Simulation summary

At the rev-vdW-DF2 level, Ba4SrTe5 in I4/mmm shows a heat of formation of -1.8 eV per atom.

At the SOGGA level, Heusler GaCo2Fe shows a wavenumber of the lowest-lying optical phonon at the Brillouin zone centre (negative if imaginary) of 225.5 cm-1.

According to DFT-HSE06, InGa6P7 (indium gallium phosphide) in R3m, #160 (+1% equibiaxial strain in (0001)) (remark: without LO-TO splitting) has a highest Γ-point phonon frequency of 393 cm-1.

At the DFT-HSE06 level, Nb2Ta2CN2 in Imm2 shows a heat of formation of -0.9 eV per atom.

At the DFT-PBEsol level, TiPdS2 (titanium palladium sulfide) in R-3m, #166 shows an elastic stiffness constant C13 of 84.92 GPa, an elastic stiffness constant C33 of 392.9 GPa, an elastic stiffness constant C44 of 15.98 GPa, a free-carrier plasma energy averaged over all directions of 3.784 eV, a Drude ħω_p (ab-plane component) of 3.578 eV and an intraband plasma frequency ωp (E ∥ c) of 4.168 eV.

At the DFT-PBEsol level, NaLi5TePo2 in Imm2 shows a longitudinal sound speed in the polycrystalline material of 3.095 km s⁻¹, a speed of sound (shear waves, polycrystal) of 1.783 km s⁻¹ and a Debye temperature from elastic constants of 200.6 K.

According to HSE12, Mg2SeTe in R3m, #160 has an atomic volume of 30 Å³/atom.

According to DFT-r2SCAN, BeHgPb2As4 (beryllium mercury lead arsenide) in I-42m, #121 (keeping the BeHgSn2As4 lattice) has a wavenumber of the lowest-lying optical phonon at the Brillouin zone centre (negative if imaginary) of 32.98 cm-1.

As measured, BeS (F-43m) has a band gap of 5.5 eV. According to GW (G0W0 from r²SCAN), BeS (beryllium sulfide) in P42/mnm, #136 has a calculated VBM–CBM gap of 5.0 eV.

At the DFT-HSE06 level, Na2AuH5 in I4mm shows a calculated min. direct gap of 2.806 eV.

According to DFT-HSE06, TiRuRhAl intermetallic in F-43m, #216 (remark: doubtful: it includes the strain energy of another functional's geometry) has a heat of formation of -1.3 eV per atom.

According to B3PW91, Mg3Te2S in Cm, #8 (remark: doubtful: it includes the strain energy of another functional's geometry) has an energy of mixing ΔE_mix (reference states: MgTe and MgS, both in space group R-3m) of 32.68 meV/atom.

At the SevenNet-0 (machine-learned potential) level, YZnNiSn2 in I-4m2 (on the lattice of YZnNiGe2) (remark: without LO-TO splitting) shows a highest Γ-point phonon frequency of 313 cm-1.

According to PET-MAD-S 1.6 (machine-learned potential), Li4OBr2 in I4/mmm (+1.5% uniaxial strain along [110]) has an E_strained − E_unstrained of 0.726 meV/atom and a uniaxial stress (tension positive) of 1.006 GPa.

According to r²SCAN+rVV10, Bi3Cs3Te2SSe3 in Cm, #8 has a heat of formation of -0.9 eV per atom.

At the MS2 level, CuAg intermetallic in P-6m2, #187 shows a heat of formation of 0.1 eV per atom.